First-principles data

Within r2SCAN+rVV10, Ti adatom on a free-standing h-BN monolayer with a 21.8° 5-7 grain boundary with B-B bonds (remark: not checked against measurements; assumes that the spin changes freely) is found to have a barrier to pass through the sheet from where it lands (from above) of 2.33 eV and a barrier to pass through the sheet from where it lands (from below) of 2.41 eV.
Within PBE0-D3(BJ)//ωB97X-D3(BJ), the gas-phase ion-pair formation e⁻ + Pd(allyl)F → Pd(allyl)⁺ + F⁻ + e⁻ (remark: not checked against measurements) is found to have a thermochemical threshold energy at 0 K of 7.46 eV.
Within PBEsol ΔSCF on r2SCAN+rVV10 geometries, an N atom (in C4H12HfN2; bonded to 2 C and Hf) of the adsorbed product of the step O-H* + O-Hf(NMe2)3* → (O)2Hf(NMe2)2* + HNMe2 (earlier: Hf(NMe2)4 binds at O-H and loses NMe2 as HNMe2) on HfO$_{2}$($\bar{1}$11) (monoclinic, hydroxylated, 2.3 terminal OH nm⁻² + 2.3 bridging OH nm⁻²) (coverage 0.76 × 10¹⁴ cm⁻²) (remark: its lab check passed, but had no case like this; the product may have lower forms) is found to have a core-level N 1s binding energy (from the vacuum level of the adsorbate-free surface, calibrated to one measured line) of 402.77 eV.
A Ga atom (bonded to 4 O; 2.76 Å from the defect) at an O vacancy (charge +2; the missing O was bonded to 2 In, 1 Ga and 1 Zn; nearest metals In at 2.4 Å, In at 2.5 Å, Zn at 2.6 Å, Ga at 2.8 Å and Zn at 2.9 Å) in amorphous In-Ga-Zn-O (In:Ga:Zn = 2:1:3) was studied in DFT (r2SCAN) (remark: not checked against measurements; a learned potential made the glass; without the cell's charged background, about 0.2 eV higher per unit of positive charge; with the core hole its sign may differ), where its initial-state Ga 1s binding-energy shift (relative to its element's mean in the defect-free film) equals -0.56 eV and its initial-state Ga 1s binding-energy shift (relative to the same atom without the defect) equals 0.19 eV.